PET-OMAD-S (machine-learned potential) predicts that Ta3Nb3PN5 (space group C2) has a mean atomic volume of 12 Å³/atom.
DFT-PBEsol gives ScGaO3 (space group R3c) a mean atomic volume of 11 Å³/atom.